monoclinic HfSSe (C2/m), two-dimensional crystal, 3-layer slab
functional: r2SCAN
hole eff. mass (directional harmonic avg.): 0.213 m0

monoclinic InAlTe3 (P21/c)
functional: PBEsol
hole eff. mass (directional harmonic avg.): 0.590 m0
Hill shear modulus: 9.85 GPa
polycrystalline Young's modulus (Hill): 25.78 GPa
Poisson's ratio from the Hill-averaged bulk and shear moduli: 0.309
polycrystalline longitudinal elastic wave velocity vl: 2.609 km/s

CdAlCl4 (P-1), sheet, 2 layers
functional: rev-vdW-DF2
remark: doubtful
hole eff. mass (directional harmonic avg.): 3.995 m0

hexagonal lanthana
functional: HSE06
remark: doubtful
hole eff. mass (directional harmonic avg.): 1.616 m0

W2Mo3S2Se8 (Cm)
functional: rVV10
hole eff. mass (directional harmonic avg.): 0.891 m0

Ag2BiSbF8 (I4/mmm)
functional: LDA
remark: doubtful
hole eff. mass (directional harmonic avg.): 5.050 m0

Zn2PAt (I-42d)
functional: mBEEF
hole eff. mass (directional harmonic avg.): 0.274 m0

rhombohedral ordered Mg0.2Cd0.8S (R3m)
functional: EV93
hole eff. mass (directional harmonic avg.): 0.538 m0